formula	space group	system	method	result
tetragonal CoPt2Al	P4/mmm	Cd substituting for Al (Cd_{Al}), 1 in 8	DFT-r2SCAN	electronic density of states near the Fermi level (within about 0.4 eV) 0.442 states/eV per atom; spin polarisation in the vicinity of the Fermi level -52.10 %; net spin magnetic moment per cell 16.58 Bohr magnetons; highest spin magnetic moment among all atomic sites 2.038 Bohr magnetons
W2Mo2CrC5	Amm2	O substituting for C (site 4 of 5), 1 in 25	GAM	electronic density of states near the Fermi level (within about 0.4 eV) 0.201 states/eV per atom
tetragonal BaIrRhB2	I-4m2	P substituting for B (P_{B}), 1 in 10	vdW-DF3-opt2	electronic density of states near the Fermi level (within about 0.4 eV) 0.302 states/eV per atom
trigonal Zr10Si7	P-31m	W substituting for Zr (W_{Zr}) (site 1 of 3), 1 in 30	SOGGA	electronic density of states near the Fermi level (within about 0.4 eV) 0.561 states/eV per atom